Calculated properties

We ran r2SCAN meta-GGA on V_O + H near the interface of a-SiO2 on a-InGaZnO4 (depth in a-InGaZnO4 = 3.3 Å, relative to interface 1) (remark: one site in one model; includes a wider rearrangement of the stack; a lower structure may be missing; the passivant doesn't stay bonded at the defect; its depth differs with its charge; not checked against measurements) and found that its binding energy (positive if bound) relative to interstitial H 6.0 Å into the amorphous InGaZnO4 (Fermi level at the VBM of amorphous InGaZnO4) is -0.42 eV, its binding energy (positive if bound) relative to interstitial H 6.0 Å into the amorphous InGaZnO4 (Fermi level at mid-gap of amorphous InGaZnO4) is -0.42 eV and its binding energy (positive if bound) relative to interstitial H 6.0 Å into the amorphous InGaZnO4 (Fermi level at the CBM of amorphous InGaZnO4) is -0.42 eV.